Calculated properties

gaseous AsF, name: arsenic monofluoride / binary-encounter-Bethe (BEB) theory on G0W0 levels//ωB97X-D3(BJ) (remark: not checked against measurements) / total ionisation cross section σ_ion for 10 eV electrons 0.0794 Å² / total ionisation cross section σ_ion for 12 eV electrons 0.446 Å² / total ionisation cross section σ_ion for 15 eV electrons 0.946 Å² / total ionisation cross section σ_ion for 20 eV electrons 1.96 Å² / total ionisation cross section σ_ion for 30 eV electrons 3.43 Å² / total ionisation cross section σ_ion for 50 eV electrons 4.58 Å²
acid hydrolysis of the Si–Si bond in the silicon cluster model SiH(OH)2-SiH3 by H3O⁺ in aqueous solution, 3 further explicit waters, etchant at 1 mol/L, direct path with no adduct / DLPNO-CCSD(T)/CBS//B3LYP-D4 plus ωB97M-V/SMD solvation (remark: this method missed its lab check; probably too high, as the hydronium must stay beside the bond) / free energy of the pre-reaction complex with respect to the isolated reactants at 25 °C 31.6 kJ mol⁻¹ / Gibbs energy of activation Δ‡G at 25 °C referenced to the separated reactants (Si–O bond making, Si–Si bond breaking, 3 hydrogen transfers) 153.6 kJ mol⁻¹ / free energy of the product complex with respect to the isolated reactants at 25 °C -68.6 kJ mol⁻¹